DFT results

We ran DFT-r2SCAN on PrCrB4 (Pbam) and found that its bulk modulus is 187 GPa.

We ran DFT-r2SCAN on dialuminum tritelluride (Cc) and found that its bulk modulus is 26 GPa.

When InGa3O6 (P-1) is calculated with r2SCAN+rVV10, the bulk modulus is 168 GPa.

When SrMgPt (Pnma) is calculated with DFT-r2SCAN, the bulk modulus is 57 GPa.

We ran DFT-r2SCAN on Tm3Sc2Al3O12 (Ia-3d) and found that its bulk modulus is 179 GPa.

When Cd2P2O7 (P-1) is calculated with r2SCAN+rVV10, the bulk modulus is 75 GPa.

We ran DFT-r2SCAN on Cu2AlS3 (Cc) and found that its bulk modulus is 86 GPa.

When Y3NiSn3 (C2/m) is calculated with r2SCAN+rVV10, the bulk modulus is 81 GPa.